Computed values

CaAs2O6 (space group C2/m) was studied in DD-RSH-CAM+SOC, where its computed electronic band gap equals 7.25 eV.
TiMo2 (space group Fd-3m) was studied in DFT-r2SCAN, where its ρ equals 7.915 g/cm³, its mean NN distance equals 2.760 Å, its unit cell dimension a equals 7.383 Å and its ⟨d⟩ from the Mo site to its 6 NNs equals 2.610 Å.